First-principles data

InAlPAs (P3m1, trigonal), +0.75% biaxial strain in the (0001) plane by PBEsol → single-crystal elastic constant C33 136.4 GPa, single-crystal elastic constant C44 28.02 GPa, E$_{strained}$ − E$_{unstrained}$ 1.181 meV atom⁻¹, average in-plane stress (σ$_{xx}$ + σ$_{yy}$)/2 (tensile > 0) 1.100 GPa, ν (Hill average) 0.280, v$_{L}$ (polycrystal) 5.140 km/s
In$_{2}$BP$_{3}$ (I$\bar{4}$m2, tetragonal) by PBEsol → single-crystal elastic constant C33 155.1 GPa, single-crystal elastic constant C44 48.47 GPa, ν (Hill average) 0.298, Vickers hardness H$_{V}$ from an empirical formula 6.057 GPa, v$_{L}$ (polycrystal) 5.501 km/s, polycrystalline transverse sound velocity 2.953 km/s